{"formula": "methylated amorphous SiO2 (a model of SiOCH), with 2.8 Si-CH3 and 1.4 OH per nm², carrying the product of O-H* + Mo(MeCp)(CO)2(NO) → O-Mo(CO)2(NO)* + MeCpH", "case": "reaction Mo(CO)2(NO)* + H2 → MoH(CO)2(NO)* + H* (with that H on an atom that held the fragment), 1.45 nm² cell", "xc": "ωB97M-V//r2SCAN+rVV10", "remark": "not checked against measurements; one patch of a glass that a learned potential made; the slab may have a lower form", "activation barrier relative to the adsorbed state [eV]": 0.96, "TS energy relative to separated reactants [eV]": 0.90, "final-state energy with products adsorbed, relative to reactants at infinite separation [eV]": 0.60}
{"formula": "clean Rh(111) surface", "case": "reaction Hf(NMe2)4 → Hf(NMe2)3* + NMe2* (Hf(NMe2)4 = tetrakis(dimethylamido)hafnium), in-plane cell area 0.99 nm²", "xc": "r2SCAN+rVV10", "remark": "this method missed its lab check on barriers; crowded by its periodic images; r2SCAN+rVV10's magnetism here may be an artefact", "activation barrier relative to the adsorbed state [eV]": 0.83, "TS energy relative to separated reactants [eV]": -3.24}